Calculated properties

r2SCAN+rVV10 with HSE06 band edges gives a film of cubic ZnS (110) on rhombohedral Ga₂O₃ (011̄2) a valence band offset ΔEv (positive if lower in the substrate) of 1.97 eV and a conduction band offset ΔEc (positive if lower in the substrate) of 0.738 eV.
r2SCAN+rVV10 predicts that hexagonal Zr₃Al₃C₅ (0001) on a hexagonal InGaO₃ (0001) substrate (remark: this method failed a lab check: work of separation) has an interface separation energy of 2.66 J/m2.
a dielectric-dependent hybrid+SOC predicts that the Ca₀.₅Pb₀.₅Zr₀.₇₅Sn₀.₂₅O₃/SrSnO₃ heterojunction, (001) orientation, at the in-plane lattice constant of BaSnO₃ (remark: this method failed a lab check: barrier for electrons) has a conduction band offset ΔEc (positive if lower in the first layer) of -1.91 eV.
r²SCAN gives the Ca/ZnS (110) interface a γ_int of -5.70 J/m2.
r2SCAN with HSE06 band edges predicts that the MoSi₂/Cd₂SeTe (001) interface (remark: this method failed a lab check: a barrier's change between two contacts on one III–V crystal; this method failed a lab check: a barrier's change between two nitrides or other such compounds on Si or Ge) has an Ec − EF at the interface of -0.141 eV and an EF − Ev at the interface of 1.24 eV.
r2SCAN+rVV10 with HSE06 band edges predicts that PtSeS/MoSeTe bilayer has a conduction band offset ΔEc (positive if lower in the bottom layer) of -1.00 eV.
HSE06+SOC predicts that Al0.9375Ga0.0625As0.875Sb0.125/In0.5Ga0.5P on GaAs(001) has a conduction band offset ΔEc (positive if lower in the first layer) of 0.0756 eV, a valence band offset ΔEv (positive if lower in the second layer) of 0.241 eV, a calculated bandgap of the first layer of 1.62 eV and a calculated bandgap of the second layer of 1.94 eV.
r2SCAN+rVV10 with HSE06 band edges gives a film of monoclinic Li₃TaO₄ (001) on P-AuBr (001) a valence band offset ΔEv (positive if lower in the substrate) of -1.71 eV and a conduction band offset ΔEc (positive if lower in the substrate) of 1.94 eV.